{"formula": "wurtzite gallium(III) nitride", "case": "substitutional Ni impurity at the Ga site, 1 of 18 replaced", "xc": "DFT-LDA", "remark": "doubtful", "computed max. energy gap near EF [eV]": 0.820, "observed": "undoped GaN (wurtzite, P63mc): band gap = 3.44 eV (300 K)"}
{"formula": "Ca2CuN2", "sg": "I4/mmm", "case": "neutral N on the Cu site, 25-atom host supercell, chemical potentials taken from the elemental phases", "xc": "r²SCAN", "formation energy E_f [eV]": -0.72}
{"formula": "RbLiTeCl6", "sg": "P312", "xc": "r²SCAN+SOC", "electron effective mass [m0]": 2.15}
{"formula": "Ag5In3", "sg": "P3m1", "xc": "r²SCAN", "a-axis length [angstrom]": 3.110, "lattice constant c [angstrom]": 19.14}
{"formula": "ZrPtSi", "sg": "Pnma", "xc": "GGA-PBEsol", "E_form [eV per atom]": -1.24}
{"formula": "vanadium diboride (VB2)", "sg": "P-3m1", "case": "substitutional Te impurity at the B site, 1 of 36 replaced", "xc": "r²SCAN+SOC", "DOS within ~0.4 eV of EF [states/eV per atom]": 0.451}
{"formula": "AuAg14Bi", "sg": "Amm2", "case": "neutral Ag vacancy (site 5 of 7), 32-atom cell", "xc": "r²SCAN-L", "DOS within ~0.4 eV of EF [states/eV per atom]": 0.302}
{"formula": "YSc3In2N6", "sg": "P-3m1", "case": "substitutional Sn impurity at the In site, 1 of 8 replaced", "xc": "GGA-PBEsol", "substitution energy E_sub [eV]": 0.30}
{"formula": "copper metasilicate (CuSiO3)", "sg": "Pmma", "case": "substitutional Mo impurity at the Si site, 1 of 8 replaced", "xc": "vdW-DF-cx+U", "remark": "not the ground state; doubtful: the moment doesn't fit the electron count, so bands are partly filled on this k-mesh", "net spin magnetization integrated over the cell [μB]": 6.766, "largest local spin magnetic moment μ_spin [μB]": 0.717}
{"formula": "Ce2Fe2O3S2(100) surface", "sg": "I4/mmm", "case": "5.8 Å thin film", "xc": "GGA-PBEsol", "WF [eV]": 3.32}
{"formula": "cadmium metagermanate perovskite(100) surface", "sg": "Pnma", "case": "10.6 Å thin film", "xc": "DFT-LDA", "remark": "doubtful: it includes the strain energy of another functional's geometry", "surface formation energy [J m-2]": 1.34}
{"formula": "Y5PtTe4(110) surface", "sg": "I4/mmm", "case": "6.0 Å thin film", "xc": "GGA-PBEsol", "computed band gap [eV]": 0.00}
{"formula": "V6W5Mo(001) surface", "sg": "Immm", "case": "6.4 Å thin film", "xc": "HSE", "remark": "doubtful: it includes the strain energy of another functional's geometry", "surface formation energy [J m-2]": 3.41}
{"formula": "BaCuBiTe3(010) surface", "sg": "P2_1/m", "case": "13.2 Å thin film", "xc": "PET-OMat-S+D3(BJ) (machine-learned potential)", "surface formation energy [J m-2]": 0.53}
{"formula": "niobium metal (Nb)", "sg": "P6_3/mmc", "case": "(10-10) surface, 14.1 Å thin film", "xc": "HSE", "remark": "doubtful: it includes the strain energy of another functional's geometry", "surface formation energy [J m-2]": 2.37, "observed": "Nb (Im-3m): mean surface energy = 2.1 J/m² (high temperature, near melting point)"}
{"formula": "TiCo", "sg": "Pnma", "xc": "HISS", "computed band gap [eV]": 0.00, "observed": "TiCo (Pm-3m): band gap = 0 eV (a metal, no gap)"}
{"formula": "NbSnS3Se", "sg": "Pm", "xc": "rVV10", "DOS within ~0.4 eV of EF [states/eV per atom]": 0.360}
{"formula": "NdIrInAl3Ga", "sg": "Fmmm", "xc": "SevenNet-l3i5 (machine-learned potential)", "remark": "not the ground state", "Voigt–Reuss–Hill shear modulus [GPa]": 34.97, "E_VRH [GPa]": 92.66, "highest zone-center phonon frequency of the computed cell [cm^-1]": 329.9, "ΔE_mix vs. P4/mmm NdIrInGa4 and P4/mmm NdIrInAl4 [meV/atom]": -0.482, "Hill-averaged Poisson ratio": 0.325, "polycrystalline P-wave velocity [km s⁻¹]": 4.335}
{"formula": "dizirconium carbide (Zr2C)", "case": "(001) slab, about 9 Å thick, with titanium in place of the outermost zirconium", "xc": "HSE", "computed band gap [eV]": 0.00}
{"formula": "VGe2", "sg": "P6222", "xc": "GGA-PBEsol", "E_form [eV per atom]": -0.28}
{"formula": "TaSiC2", "sg": "Cm", "case": "P substituting for C (site 5 of 8), 1 in 24", "xc": "GGA-PBEsol", "remark": "doubtful: it relaxed to a cell whose proportions differ from the given one's by over 8%", "substitution energy E_sub [eV]": 0.86}
{"formula": "SrCoGe2(11-20) surface", "sg": "R-3m", "case": "6.0 Å thin film", "xc": "GGA-PBEsol", "remark": "doubtful", "net magnetic moment μ [μB/atom]": 0.09}
{"formula": "famatinite Cu3SbS4", "sg": "I-42m", "case": "Li substituting for Sb, 1 in 4", "xc": "DFT-LDA", "DOS within ~0.4 eV of EF [states/eV per atom]": 0.483}
{"formula": "Ga5AlSb6", "sg": "Pm", "case": "neutral Al on the Ga site (site 4 of 5), 24-atom host supercell, chemical potentials taken from the elemental phases", "xc": "DFT-LDA", "remark": "doubtful: it includes the strain energy of another functional's geometry", "formation energy E_f [eV]": -0.10}
{"formula": "Mg4Sc4CoNi", "sg": "Cmmm", "xc": "GGA-PBEsol", "average bond length from Ni to its 8 closest atoms [angstrom]": 2.680}
{"formula": "TaRh2", "sg": "Cmcm", "xc": "MACE-MPA-0 (machine-learned potential)", "volume per atom [Å3/atom]": 15.3}
{"formula": "SrY2S3(11-20) surface", "sg": "P-3m1", "case": "7.9 Å thin film", "xc": "r²SCAN", "DOS within ~0.2 eV of EF [states/eV per atom]": 0.497}
{"formula": "Ca4PtBiO", "sg": "I4mm", "case": "substitutional Cl impurity at the O site, 1 of 5 replaced", "xc": "GGA-PBEsol", "DOS within ~0.4 eV of EF [states/eV per atom]": 0.337}
{"formula": "KNiRhCl6", "sg": "P312", "case": "neutral vacant Cl site, 27-site supercell", "xc": "HSE", "remark": "doubtful", "computed max. energy gap near EF [eV]": 2.115, "computed gap between the highest occupied and lowest unoccupied levels [eV]": 2.115, "net spin magnetization integrated over the cell [μB]": 5, "largest local spin magnetic moment μ_spin [μB]": 1.643}
{"formula": "Sr3MgC8", "sg": "Cm", "xc": "HSE", "remark": "doubtful: the cell and its end members may not have kept one structure", "ΔE_mix vs. C2/m MgC2 and C2/m SrC2 [meV/atom]": 43.78}
{"formula": "Mg4Ag5Zn", "sg": "P4/mmm", "xc": "GGA-PBEsol", "compression modulus [GPa]": 79}
{"formula": "GaAl3N4", "sg": "P2_1", "case": "substitutional Si impurity at the Ga site, 1 of 4 replaced", "xc": "r²SCAN", "a-axis length [angstrom]": 5.396, "unit-cell edge length b [angstrom]": 5.053, "lattice constant c [angstrom]": 6.226, "mean dopant-site bond length (CN = 4) [angstrom]": 1.785, "relative change in mean atomic volume [%]": -0.320}